{"formula": "monoclinic As2Se3", "case": "Cr on the As site, Wyckoff position 4e, coordinated by 3 Se at 2.42 Å on average", "xc": "r2SCAN+rVV10", "remark": "this charge state isn't settled", "chromium Bader net charge at a total defect charge of +1 [e]": 1.20}